{"formula": "loss of one N atom from adsorbed NH2N to the Cu(111) surface, leaving NH2* and N*", "xc": "harmonic transition-state theory on r2SCAN+rVV10//rev-vdW-DF2", "remark": "the same calculation in rev-vdW-DF2 missed its lab check on barriers", "log10 of the forward rate constant in s⁻¹ at 200 °C": -0.3, "log10 of the forward rate constant in s⁻¹ at 300 °C": 2.0, "log10 of the forward rate constant in s⁻¹ at 400 °C": 3.6, "300 °C reverse rate constant per site at unit coverages, log10(k/s⁻¹)": 0.6}